First-principles data

We ran PBEsol on ZrWCr4 in Pmma and found that its theoretical band gap is 0.0 eV.
We ran vdW-DF2 on Cu3AuSn6 in R-3m (-2% uniaxial strain along [0001]) and found that its density of states within about 0.2 eV of the Fermi level is 0.418 states/eV per atom.
We ran EV93 on Mo$_{2}$Ta$_{5}$ in R-3m, #166 and found that its density of states within about 0.2 eV of the Fermi level is 0.965 states/eV per atom.
We ran PBEsol on Ca2CeIr in Cmcm and found that its formation energy is -0.2 eV/atom.
When Rb3K2LiSb2 in R-3m is calculated with GW (G₀W₀@HSE06), the theoretical smallest direct gap is 1.851 eV.
We ran r²SCAN on Mg4CuO5 in I4/m and found that its volume is 9 Å³/atom.
We ran HSE06 on MnSiN2 in P63/mmc (remark: not the ground state) and found that its elastic constant C44 is 168.0 GPa, its largest spin moment on one atom is 2.858 μB, its Poisson's ratio (Hill average) is 0.208, its longitudinal speed of sound in a polycrystal is 9.812 km/s, its transverse speed of sound in a polycrystal is 5.956 km/s and its elastic Debye temperature is 910.2 K.
When MnCdO$_{3}$ in I4/mcm, #140 is calculated with HSE06 (remark: not the ground state), the net magnetic moment is 0.6 μB/atom.
When PdPtSi in P4/nmm, #129 is calculated with vdW-DF3-opt1 (remark: doubtful: it includes the strain energy of another functional's geometry), the formation energy is -0.6 eV/atom.
We ran r²SCAN on Ni2VAl in Fm-3m and found that its volume is 12 Å³/atom.
When PbSb3 in R-3m is calculated with PET-MAD-S 1.6 (machine-learned potential), the volume is 33 Å³/atom.
When C10H12P2O4 in P-1 is calculated with TASK, the hole mass (harmonic mean over directions) is 2.223 m_e.
We ran HSE06 on GaSc$_{2}$YN$_{4}$ in Cm, #8 and found that its theoretical band gap is 1.7 eV.
We ran PET-MAD-S 1.6 (machine-learned potential) on NbTi$_{2}$Hf$_{2}$N$_{5}$ in R-3m, #166 (+1.2% biaxial strain in the (0001) plane) and found that its volume is 11 Å³/atom.
When Hf3Zr2MnGaSb2 in Amm2 (spins alternating (100) planes) is calculated with MS1, the density of states within about 0.4 eV of the Fermi level is 0.608 states/eV per atom and the largest spin moment on one atom is 3.983 μB.
We ran r²SCAN on Nb$_{3}$TiCN$_{3}$ in P3m1, #156 (-0.8% biaxial strain in the (0001) plane) and found that its strain normal to the (0001) plane is 0.897 %.